CsAg2VSeS3 (Ama2)
functional: DD-r2SCANH with spin-orbit coupling
excess of the least direct gap over the band gap by DD-r2SCANH: 0.20 eV

YCuI4 (P4/nbm)
functional: DD-r2SCANH with spin-orbit coupling
excess of the least direct gap over the band gap by DD-r2SCANH: 0.00 eV

Rb₂MgP₂S₆ (Pnnm)
functional: DD-r2SCANH with spin-orbit coupling
excess of the least direct gap over the band gap by DD-r2SCANH: 0.06 eV

CoSiTe (P2₁/c)
functional: DD-r2SCANH with spin-orbit coupling
excess of the least direct gap over the band gap by DD-r2SCANH: 0.30 eV

Ca3(PO4)2 (P21/c)
functional: DD-r2SCANH
excess of the least direct gap over the band gap by DD-r2SCANH: 0.17 eV

CdGeN2 (Pna21)
functional: DD-r2SCANH with spin-orbit coupling
excess of the least direct gap over the band gap by DD-r2SCANH: 0.00 eV

In₆AlAs₇ (R3)
functional: DD-r2SCANH with spin-orbit coupling
excess of the least direct gap over the band gap by DD-r2SCANH: 0.00 eV

Ca₃Th₃F₁₆ (P321)
functional: DD-r2SCANH with spin-orbit coupling
excess of the least direct gap over the band gap by DD-r2SCANH: 0.00 eV

Zn₃BeTe₄ (P-43m)
functional: DD-r2SCANH with spin-orbit coupling
excess of the least direct gap over the band gap by DD-r2SCANH: 0.02 eV

La₃TaS₇ (P6₃)
functional: DD-r2SCANH with spin-orbit coupling
excess of the least direct gap over the band gap by DD-r2SCANH: 0.00 eV

orthorhombic Cs₂MoO₄
functional: DD-r2SCANH with spin-orbit coupling
excess of the least direct gap over the band gap by DD-r2SCANH: 0.00 eV

CoAlO₃ (R-3)
functional: DD-r2SCANH
excess of the least direct gap over the band gap by DD-r2SCANH: 0.00 eV

Ta₂Ru₂SnTe (I-42d)
functional: DD-r2SCANH with spin-orbit coupling
excess of the least direct gap over the band gap by DD-r2SCANH: 0.10 eV

ordered Sr₀.₅Ca₀.₅O (R-3m)
functional: DD-r2SCANH with spin-orbit coupling
excess of the least direct gap over the band gap by DD-r2SCANH: 0.26 eV

double perovskite Ba₂MgMoO₆
functional: DD-r2SCANH with spin-orbit coupling
excess of the least direct gap over the band gap by DD-r2SCANH: 0.06 eV

Cu₂HfI₆ (P-1)
functional: DD-r2SCANH with spin-orbit coupling
excess of the least direct gap over the band gap by DD-r2SCANH: 0.09 eV

HgTiO₃ (P2₁/c)
functional: DD-r2SCANH with spin-orbit coupling
excess of the least direct gap over the band gap by DD-r2SCANH: 0.03 eV

RaAg2SnS4 (Ama2)
functional: DD-r2SCANH with spin-orbit coupling
excess of the least direct gap over the band gap by DD-r2SCANH: 0.10 eV

ZnAl₂As₂Te (Cmc2₁)
functional: DD-r2SCANH with spin-orbit coupling
excess of the least direct gap over the band gap by DD-r2SCANH: 0.00 eV

AgBi₂TaTe₂O₁₀ (P-1)
functional: DD-r2SCANH with spin-orbit coupling
excess of the least direct gap over the band gap by DD-r2SCANH: 0.21 eV

Ga2Si3O9 (P-1)
functional: DD-r2SCANH with spin-orbit coupling
excess of the least direct gap over the band gap by DD-r2SCANH: 0.01 eV

trigonal Se (P3121)
functional: DD-r2SCANH with spin-orbit coupling
excess of the least direct gap over the band gap by DD-r2SCANH: 0.09 eV

K₃Na₂In₄I₉ (I4/mmm)
functional: DD-r2SCANH with spin-orbit coupling
excess of the least direct gap over the band gap by DD-r2SCANH: 0.00 eV

AlTe (P6₃/mmc)
functional: DD-r2SCANH with spin-orbit coupling
excess of the least direct gap over the band gap by DD-r2SCANH: 1.19 eV

HfGeO₄ (I4₁/amd)
functional: DD-r2SCANH with spin-orbit coupling
excess of the least direct gap over the band gap by DD-r2SCANH: 0.00 eV

Zn₃Al₆SiP₄Se₈ (P2)
functional: DD-r2SCANH with spin-orbit coupling
excess of the least direct gap over the band gap by DD-r2SCANH: 0.00 eV

chalcopyrite MgSiP₂
functional: DD-r2SCANH
excess of the least direct gap over the band gap by DD-r2SCANH: 0.00 eV

Ba4Lu2ScHO7I2 (I4mm)
functional: DD-r2SCANH with spin-orbit coupling
excess of the least direct gap over the band gap by DD-r2SCANH: 0.21 eV

CaMgC₃ (P2₁/m)
functional: DD-r2SCANH
excess of the least direct gap over the band gap by DD-r2SCANH: 0.05 eV

CuP₁₅ (P-1)
functional: DD-r2SCANH with spin-orbit coupling
excess of the least direct gap over the band gap by DD-r2SCANH: 0.06 eV

Zn₃TeO₄F₄ (P2/m)
functional: DD-r2SCANH with spin-orbit coupling
excess of the least direct gap over the band gap by DD-r2SCANH: 0.00 eV

wadeite-type K₂Si₄O₉
functional: DD-r2SCANH
excess of the least direct gap over the band gap by DD-r2SCANH: 0.38 eV